Simulation summary

formula & theory & atop M–CO stretch frequency [cm^-1] \\
\hline
Au$_3$Pd/Re/Os(0001) at 0 °C & RPBE harmonic vibrations & 369 \\